Calculated properties

a free-standing (001) film of 6 cation layers cut from tetragonal (P42/nmc) Hf0.5Zr0.5O2, indexed on a 3.6 × 3.6 × 5.2 Å cell, Hf and Zr in alternate planes, with 2 H2O taken up on each face per 26 Å² cell by r²SCAN+rVV10 (remark: not checked against measurements; it may have no barrier to the lower form; only metastable) => spacing between cation layers 1 and 2 (counted from the surface, mean of both faces) 2.662 Å, spacing between cation layers 2 and 3 (counted from the surface, mean of both faces) 2.639 Å, spacing between cation layers 3 and 4 (counted from the surface, mean of both faces) 2.597 Å
Ti-N bond breaking by aqueous HF etchant on surface-oxidized Ti nitride (surface cluster model Ti(OH)3-NH2), 3 extra explicit H2O, [etchant] = 1 M, incoming ligand coordinates to the metal first by B3LYP-D4/C-PCM (remark: this method missed its lab check; the metal has fewer neighbors than in many solids, so may react far more easily than its film; the metal may hold too few waters; ωB97M-V's barriers on metals are below measured ones) => Gibbs energy rise at 25 °C (between the two points that set ωB97M-V's barrier) 32.9 kJ/mol
Lu-substituted wurtzite AlN (25% cation-site substitution), zero stress, one Al36Lu12N48 special quasirandom structure (SQS), single-domain by r²SCAN+rVV10 (remark: this method missed its lab check) => piezoelectric constant d33 12.5 pm/V, piezoelectric constant d31 -5.1 pm/V, piezoelectric constant d15 -3.3 pm/V, piezoelectric constant d33,f of a clamped film (along c) 7.67 pm/V
dissociative electron ionisation of an isolated FeOF molecule into FeO⁺, atomic fluorine and 2 outgoing electrons by r²SCAN-D4//ωB97X-D3(BJ) (remark: not checked against measurements; a ground state's spin is unsure) => thermochemical threshold energy at 0 K 13.71 eV
a shorted capacitor of wurtzite ZnO (0001) between N-ended TaN(111) electrodes, 8 cation planes thick, rock-salt TaN strained to fit the film, abrupt single-domain model by LDA on r²SCAN+rVV10 geometries (remark: not checked against measurements; an electrode reconstructed; sensitive to the k-mesh; carriers spilled into the film in r2SCAN+rVV10, so barriers and fields reflect a pinned band edge, not the interface) => out-of-plane electric field in the film (negative if it opposes the polarization) 3.2 MV/cm
InGaZnO4 (amorphous), In atom (bonded to 6 O; 3.96 Å from the defect) at an O vacancy (charge 0; the missing O was bonded to 2 Ga and 1 Zn; nearest metals Ga at 1.6 Å, Ga at 1.6 Å, Zn at 2.0 Å, Zn at 3.8 Å and In at 3.8 Å) by r2SCAN (remark: not checked against measurements; a learned potential made the glass; with the core hole its sign may differ) => initial-state In 1s binding-energy shift (relative to its element's mean in the defect-free film) 0.39 eV, initial-state In 1s binding-energy shift (relative to the same atom without the defect) 0.08 eV
CHOH/W(110) by rev-vdW-DF2 (remark: this method missed its lab check; some starts fell apart, so it may be short-lived) => formation energy (against CH4(g), H2O(g) and H2(g)) 0.80 eV
aqueous conversion of [Ce(HO2)(OH)(H2O)5]⁺ (distorted dodecahedral, doublet, ligand bound by 1 O and 1 OH, protonated at coordinated O) to [Ce(HO2)(OH)(H2O)4]⁺ (pentagonal bipyramidal, doublet, ligand bound by 1 O and 1 OH, protonated at coordinated O), balanced by liquid water; ligand, in any protonation state: peroxide by ωB97M-V/SMD//B3LYP-D4 with no outer waters (remark: not checked against measurements) => standard Gibbs energy change at 25 °C -7.0 kJ/mol